Simulation summary

formula	system	functional	Zn-Cl bond length in the transition state (breaking bond) [Å]	magnitude of the imaginary frequency at the transition state in the rigid-slab approximation [cm^-1]	net atomic Bader charges summed over the adsorbate in the transition state [e]	zero-point energy contribution to the forward activation barrier [eV]
ZnCl2* → ZnCl* + Cl* on Ru(0001) precovered with 15.7 Zn/nm²	1.02 nm² of surface per periodic cell	rev-vdW-DF2	2.56	30	-0.56	-0.01